| crystal | space group | theory | formation energy per atom [eV per atom] |
|---|---|---|---|
| Pb₄HgTe₅ | I4/m | r2SCAN+rVV10 | -0.38 |